ordered TiSi₀.₅Ge₀.₅ (space group No. 10)
functional: vdW-DF2
energy of formation: -0.2 eV per atom

Ga1 Mg2 Sr1 Zn1 (space group No. 107)
functional: LDA
remark: doubtful: it includes the strain energy of another functional's geometry
energy of formation: -0.3 eV per atom

C6 Nb1 Ti1 W4 (space group No. 187)
functional: PET-OMat-S (machine-learned potential)
energy of formation: -0.2 eV per atom

Cl4 Mn1 Rb2 (space group No. 139)
functional: PBEsol
energy of formation: -1.7 eV per atom